- clean C54-TiSi2(001), MoO2Cl2 adsorbed on a full inhibitor layer of trimethoxy(propyl)silane (bound by Si(nPr)(OMe)3 → SiC5H13O2* + CH3O*; 1.3 per nm²), less one molecule per cell,, 1.57 nm² periodic slab model: r2SCAN+rVV10 (remark: not checked against measurements; the slab has a lower form) E_ads of the molecule (negative = bound) -5.08 eV
- baddeleyite-type hafnium(IV) oxide, Pd_Hf defect, total magnetization (μB): 1 for q = -3, 0 for q = -4: r²SCAN (remark: it has rearranged away from the named sites; a lower electronic state was found; such values missed their lab check) ΔE_rel at q = -3, initial geometry q = -4 1.82 eV, ΔE_rel at q = -4, initial geometry q = -3 1.64 eV
- In-Ga-Zn oxide (amorphous, 4:2:3 metal atomic ratio), Zn atom (bonded to 4 O; 3.61 Å from the defect) at an O vacancy (charge 0; the missing O was bonded to 2 In and 1 Ga; nearest metals Ga at 1.6 Å, In at 1.8 Å, In at 1.9 Å, In at 3.1 Å and Ga at 3.3 Å): r²SCAN (remark: not checked against measurements; a learned potential made the glass; with the core hole its sign may differ) initial-state ΔBE(Zn 1s) vs. the Zn mean in the defect-free film -0.13 eV, initial-state Zn 1s core-level shift (CLS) from the same atom's binding energy in the pristine structure 0.04 eV
- zinc-blende GaAs in F-43m, vacancy of Ga next to interstitial H, charge -1, spin 1/2, about Cs symmetry, nucleus: As with 4 Ga at 2.45 to 2.47 Å, 4.14 Å from the atom with the most spin, mean of 2 alike: PBEsol on HSE06 geometries (remark: probably depends on the cell's size; rough, as it's sensitive to the k-mesh) ⁷⁵As NQCC -5.11 MHz
- gas-phase dissociative electron attachment e⁻ + InMe(tBu) → In(tBu)⁻ + CH3: r2SCAN-D4//ωB97X-D3(BJ) (remark: not checked against measurements) thermochemical reaction threshold ΔE(0 K) 0.69 eV
- amorphous InGaO_x (In/Ga = 1/2), Ga atom (neighbours O at 1.82, 1.83 and 1.88 Å; nearest metal Ga at 3.03 Å; 1.87 Å from the defect) with the most spin in its sphere at an O vacancy (charge +1; the missing O was bonded to 2 In and 1 Ga; nearest metals Ga at 1.9 Å, In at 2.1 Å, In at 2.4 Å, Ga at 3.0 Å and Ga at 3.4 Å): LAK on r2SCAN geometries (remark: a learned potential made the glass; this form is never the stable one in HSE06) site-projected s spin magnetisation (PAW sphere) 0.051 electrons, on-site p spin magnetisation within the PAW radius 0.067 electrons, l = 2 spin population in the atom's PAW augmentation sphere 0.012 electrons
- amorphous InGaO_x (In/Ga = 1/5), O atom (of a hydroxyl; neighbours Ga at 1.88 Å (which has 4 O), In at 2.14 Å (6 O); H at 0.973 Å; 0.97 Å from the defect) at interstitial H (charge +1; as a hydroxyl; nearest metals Ga at 2.4 Å, Ga at 2.6 Å, In at 2.7 Å, Ga at 2.9 Å and Ga at 3.6 Å): HSE06 on r2SCAN geometries (remark: such values missed their lab check; a learned potential made the glass; the sign means little, as η is near 1) C_Q (e²qQ/h) of ¹⁷O 6.24 MHz, quadrupolar asymmetry parameter ηQ 0.95
- otherwise H-covered (000-1) surface of 4H-SiC, reaction C2H4(g) → C2H4* (addition to dangling bonds; one C atom bonds to each site) at two neighbouring top atoms (bare C and bare C), 0.98 nm² simulation cell: rev-vdW-DF2//r2SCAN+rVV10 (remark: not checked against measurements; a structure isn't fully relaxed; its electronic state is in doubt) reactant adsorption energy (negative if bound) -0.22 eV
- Ba-doped SrTiO3 perovskite (1 Ba replacing Sr per 4 f.u.), Pm phase under (110) epitaxial strain of 0%, referred to pseudocubic axes a ≤ b: PBEsol on r2SCAN+rVV10 geometries (remark: this method missed its lab check; for one orientation of the dopants) optical relative permittivity parallel to a 6.18, ion-clamped dielectric constant along b 6.18, optical dielectric constant along the c axis 6.23
- In-Ga-Zn oxide (amorphous, 10:1:1 metal atomic ratio), O atom (of a hydroxyl; neighbours In at 2.15 Å (which has 5 O), In at 2.17 Å (6 O), In at 2.35 Å (5 O); H at 0.986 Å; 0.99 Å from the defect) at interstitial H (charge -1; as a hydroxyl; nearest metals In at 2.4 Å, In at 2.5 Å, In at 2.6 Å, In at 2.7 Å and In at 2.9 Å): HSE06 ΔSCF on r2SCAN geometries (remark: a learned potential made the glass; the structure isn't a minimum in HSE06; it may ionize in a larger cell; metals trap two of the electrons, and in HSE06 such forms are almost never as stable as charge +1; includes a lasting rearrangement of the glass; without the cell's charged background, about 0.2 eV higher per unit of positive charge) oxygen 1s core-level binding energy minus its mean value in the film without defects 1.55 eV
- P42/nmc Hf0.5Zr0.5O2 containing 6.25 cation% La, 6.25 cation% Sc and compensating vacancies on 3.12% of O sites, stress-free, Hf14Zr14La2Sc2O62 SQS supercell, one configuration: r2SCAN+rVV10 (remark: this method missed its lab check; the tetragonal cell is distorted, and is tetragonal only on average) one third of the trace of the static dielectric tensor at fixed strain 32.6, lowest principal clamped static permittivity ε^S 23.0, intermediate principal static dielectric constant (strain-clamped) 34.2, largest principal static dielectric constant at fixed strain 40.5
- decomposition of adsorbed CuO(hfac) to adsorbed CuO and adsorbed hfac on Cu(111), hfac: hexafluoroacetylacetonate: r2SCAN+rVV10//rev-vdW-DF2 (remark: this method puts whole depositions too far uphill) ΔE of reaction with adsorbates at infinite separation 0.81 eV
- clean c-TaN(100) with a distorted structure, surface Ta atom (bonded to 5 N, and to Cl of the adsorbate; 0.6 Å below the adsorbate-free surface's top heavy atom; one of 4 alike) beside reacted SiCl4 (split into Si (on N) and 4 × Cl (on Ta)), adsorbed at an areal density of 0.65/nm²: RPBE ΔSCF on r2SCAN+rVV10 geometries (remark: its lab check passed, but had no case like this; the thin slab distorts; the surface is metastable, as it has a lower form; the slab is probably too thin, so it may be 0.4 eV off; its calibration, in a metal, may not carry over; other products may be lower) Fermi-referenced Ta 4f7/2 XPS binding energy calibrated to a single measured peak 23.81 eV
- clean (110) facet of Mo, reaction Mo(PhEt)2 → C16H19Mo* + H* (by C-H scission; Mo(PhEt)2 = bis(ethylbenzene)molybdenum) at a full inhibitor layer of butanal (bound by butanal → C4H7O* + ½ H2; 5.9 per nm²), A = 1.54 nm², P = 10 Pa: transition-state theory on rev-vdW-DF2//r2SCAN+rVV10 (remark: not checked against measurements; an unconfirmed saddle; assumes that the H is carried off; with estimated vibrations) log10(net TOF / s⁻¹) at 150 °C, without competing reactions -30.0, log10(net TOF / s⁻¹) at 250 °C, without competing reactions -24.7, log10(net TOF / s⁻¹) at 350 °C, without competing reactions -21.1
- glassy phosphosilicate network of composition Si32P4O74 with 0.125 P atoms per Si, reaction P=O + H2O → P(OH)-OH of one molecule with one P=O bond, at one 1.45 Å bond picked for a low transition state and for a low product, with the attacked P bonded to 4 O, and the double bond's O to 1 P: r2SCAN+rVV10 (remark: barely checked against measurements; the glass is a bond-switching model; probably about 0.2 eV too low, to judge by coupled cluster on molecules) relative TS energy ΔETS (w.r.t. the gas-phase reactant and guest-free glass) 0.78 eV, activation energy relative to the molecule's lowest-energy state next to the bond 1.18 eV
- fluorinated rutile SnO2(110), with 9.3 F per nm², ligand transfer F* + BCl3 → Cl* + BFCl2, which hands Cl to a top Sn atom (originally bonded to 5 O and 1 F), 1.29 nm² cell: r2SCAN+rVV10 (remark: its electronic state is in doubt; sensitive to the slab's thickness) Bader charge of the reacting Sn at the TS 2.61 e, Bader charge of the reacting F at the TS -0.82 e, Bader charge of the reacting B at the TS 2.18 e, Bader charge of the reacting Cl at the TS -0.66 e
- trimethyl(pyrrolidino)silane adsorbed on amorphous Si3N4 with 4.3 NH2 and 4.3 NH per nm², molecularly adsorbed at 0.86 per nm²: r2SCAN+rVV10 (remark: one small patch, and a learned potential made the glass; the surface is metastable, as it has a lower form) net Bader charge of the adsorbate -0.01 e, adsorption-induced vacuum level shift -0.03 eV
- a-SiO2 (4.1 OH/nm²), C atom (in a molecule with no bond to the surface; bonded to 2 C and S) of intact adsorbed PhSH, adsorbed at an areal density of 0.69/nm²: HSE06 ΔSCF on r2SCAN+rVV10 geometries (remark: not checked against measurements; one small patch, and a learned potential made the glass; the surface is metastable, as it has a lower form) core-level C 1s binding-energy shift (relative to C bonded to 2 C and S in gaseous PhSH) -0.57 eV
- the gas-phase dissociative electron attachment e⁻ + AuCl → Au⁻ + Cl: r2SCAN-D4//ωB97X-D3(BJ) (remark: not checked against measurements) thermochemical reaction threshold ΔE(0 K) 0.78 eV
- 5-layer stack of MoS2 in AbA BcB CaC BcB AbA stacking, sites labeled bottom to top, uppercase for anions and lowercase for cations: r2SCAN+rVV10 (remark: not checked against measurements) average electrostatic potential at the atoms of layer 2 relative to those of layer 1 (layers numbered from the bottom) -46.9 mV, areal density of electrons transferred upward from layer 1 to layer 2 1.68 ×10¹² cm⁻², average electrostatic potential at the atoms of layer 3 relative to those of layer 2 (layers numbered from the bottom) -54.9 mV, areal density of electrons transferred upward from layer 2 to layer 3 1.78 ×10¹² cm⁻², average electrostatic potential at the atoms of layer 4 relative to those of layer 3 (layers numbered from the bottom) 54.9 mV, areal density of electrons transferred upward from layer 3 to layer 4 -1.78 ×10¹² cm⁻²
- amorphous InZnO_x (In/Zn = 1/1), Zn atom (bonded to 4 O; 2.81 Å from the defect) at interstitial H (charge -1; as a hydroxyl; nearest metals Zn at 2.7 Å, In at 2.7 Å, In at 2.8 Å, Zn at 2.8 Å and In at 3.0 Å): HSE06 on r2SCAN geometries (remark: such values missed their lab check; a learned potential made the glass; it may ionize in a larger cell; metals trap two of the electrons, and in HSE06 such forms are almost never as stable as charge +1; includes a lasting rearrangement of the glass) electric quadrupole interaction constant C_Q(⁶⁷Zn) 27.7 MHz
- clean P-terminated Si(001)-(2×1), neutral C atom on Si's site, 2.36 nm² simulation cell: r2SCAN+rVV10 (remark: this method missed its lab check) E_seg(9→2), negative = favourable 0.97 eV, energy change on moving the atom from the ninth to the third layer, between dimer rows 0.89 eV, segregation energy from layer 9 to layer 3 (beneath a dimer row), negative if favorable -1.09 eV, segregation energy to the 4th atomic layer from the 9th, between the dimer rows (negative = energetically favored) 0.50 eV, E_seg(9→4), site below a dimer row, negative = favourable -0.63 eV, segregation energy to the 6th atomic layer from the 9th (negative = energetically favored) -0.03 eV
- HfCuSi in Pnma, r2SCAN structure, axes b < a < c: PBEsol + Boltzmann transport with a constant mean free path (remark: not checked against measurements) transverse Lorentz-force magnetoresistance Δρ/ρ (mean over three axes, B × MFP = 100 T nm) 1.5 %, transverse Lorentz-force magnetoresistance Δρ/ρ (mean over three axes, B × MFP = 1000 T nm) 45 %, orbital Δρ/ρ (B ∥ I, three-axis average, Bℓ = 100 T nm) 0.96 %, orbital Δρ/ρ (B ∥ I, three-axis average, Bℓ = 1000 T nm) 26 %
- amorphous In-Ga oxide (In:Ga = 2:1), In atom (neighbours O at 2.15, 2.17, 2.21, 2.30, 2.42, 2.46 and 2.58 Å; nearest metal In at 3.08 Å; 4.04 Å from the defect) at an O vacancy (charge +1; the missing O was bonded to 4 In; nearest metals In at 1.9 Å, In at 2.1 Å, In at 2.3 Å, In at 2.5 Å and Ga at 3.4 Å): r²SCAN (remark: not checked against measurements; a learned potential made the glass; it may ionize in a larger cell; this method's Ga and In couplings were 30 to 70% too small in two measured radicals; the isotropic part lacks core polarization; this form is never the stable one in HSE06) ¹¹⁵In Fermi contact hyperfine coupling 184 MHz, ¹¹⁵In A-tensor principal value (smallest by absolute value) 183 MHz, intermediate-magnitude principal value of the ¹¹⁵In hyperfine tensor 184 MHz, principal value of A(¹¹⁵In) with the largest magnitude 184 MHz
- gaseous HfBr4, 10 Pa diluted in 100 Pa N2: PBE0-D3(BJ) (remark: not checked against measurements) lg of the equilibrium fraction of formula units occurring as monomers at 100 °C 0.0, lg of the equilibrium fraction of formula units occurring as monomers at 200 °C 0.0, lg of the equilibrium fraction of formula units occurring as monomers at 300 °C 0.0, lg of the equilibrium fraction of formula units occurring as monomers at 400 °C 0.0
- amorphous Ga2O3 containing an O_i defect, site that at defect charge 0 hosts a peroxo group, with two O–Ga bonds of 1.92 and 2.08 Å from one O and two of 1.89 and 2.10 Å from the other: HSE06 (remark: a learned potential made the glass; not checked against measurements, and a related check on crystals missed; a single hole may be bound too weakly; one site in one model; includes a lasting rearrangement of the glass) effective correlation energy U_eff -0.52 eV
- H_O in a-InZnO (In:Zn = 5:1), average over sites: HSE06 (relaxed in HSE06) + transition-state theory with r2SCAN prefactors (remark: a learned potential made the glass; not checked against measurements; in r2SCAN it would probably ionise first at some sites) log10 rate constant (s⁻¹) at 100 °C for transfer of H from metal to oxygen forming OH, lowest-barrier path, charge state +1 -1.3, log10 rate constant (s⁻¹) at 250 °C for transfer of H from metal to oxygen forming OH, lowest-barrier path, charge state +1 2.8, log10 rate constant (s⁻¹) at 400 °C for transfer of H from metal to oxygen forming OH, lowest-barrier path, charge state +1 5.2
- the reaction Ir(cyclo[CCHCHCHCH])* → Ir* + cyclo[CCHCHCHCH]* on Si-terminated IrSi(011) (axes b < a < c): harmonic transition-state theory on optB88-vdW//rev-vdW-DF2 (remark: the same calculation in rev-vdW-DF2 missed its lab check on barriers; the saddle has no imaginary mode on a rigid slab) log10 of the forward rate constant in s⁻¹ at 200 °C -2.4, log10 of the forward rate constant in s⁻¹ at 300 °C 0.3, log10 of the forward rate constant in s⁻¹ at 400 °C 2.1, log10 of the reverse reaction rate per site in s⁻¹ at unit coverages and 300 °C 9.5
- clean (10-10) surface of AlN, reaction AlCl3(g) → AlCl2* + Cl* (dissociative adsorption; AlCl2 goes to the N atom and Cl to the Al atom) at two bonded surface atoms (bare Al and bare N), 1.23 nm² simulation cell: rev-vdW-DF2//r2SCAN+rVV10 (remark: r2SCAN+rVV10 missed its lab check on barriers) activation energy with respect to the adsorbed reactant 0.24 eV, transition-state energy relative to the separated reactants -3.73 eV, reverse barrier height Eb,rev 0.34 eV
- m-zirconium(IV) oxide, Mg_Zr defect, net charge -2 e: r²SCAN average Bader charge of 3 Zr atoms 3.4 Å from the defect center 2.65 e, average Bader charge of 2 Zr atoms 3.5 Å from the defect center 2.66 e, QTAIM charge of a single Zr atom 3.6 Å away from the defect centre 2.65 e, QTAIM charge of a single O atom 3.7 Å away from the defect centre -1.30 e, QTAIM charge of a single Zr atom 3.8 Å away from the defect centre 2.63 e
- reaction Ru(C2H4)Cp(CO)2* → RuCp(CO)2* + C2H4* on Ru(10-11): harmonic transition-state theory on rev-vdW-DF2 (remark: this method missed its lab check on barriers; a ligand is bound by another atom than usual; DFT didn't follow the whole path) log10 of the forward rate constant in s⁻¹ at 200 °C 7.5, log10 of the forward rate constant in s⁻¹ at 300 °C 8.4, log10 of the forward rate constant in s⁻¹ at 400 °C 9.0
- InGaZnO4 in a low-density amorphous state at 5.53 g/cm³, O atom (bonded to 2 In and 1 Ga at 1.87 to 2.01 Å), non-defective cell, melt-quench realization 5: HSE06 on r2SCAN geometries (remark: such values missed their lab check; a learned potential made the glass) C_Q (e²qQ/h) of ¹⁷O 5.59 MHz